* type-I clathrate Ba4Si23: r2SCAN bulk modulus K 82 GPa [expt.: bulk modulus 67 GPa (Type I clathrate, neutron diffraction)]